{"formula": "amorphous InGaZnO4 (cooled at 270 K/ps)", "case": "O atom (of a hydroxyl; neighbours Zn at 2.08 Å (which has 5 O), Zn at 2.11 Å (4 O), In at 2.19 Å (5 O); H at 0.975 Å; 0.98 Å from the defect) at interstitial H (charge +1; as a hydroxyl; nearest metals Zn at 2.5 Å, Zn at 2.5 Å, In at 2.7 Å, Ga at 3.0 Å and Ga at 3.0 Å)", "xc": "LAK with a full core hole on r2SCAN geometries", "remark": "such values missed their lab check; a learned potential made the glass", "O K-edge NEXAFS onset shift referenced to the same atom without the defect [eV]": 2.47, "shift of the intensity-weighted mean energy of the O K-edge absorption vs. the same atom with the defect absent [eV]": 0.65}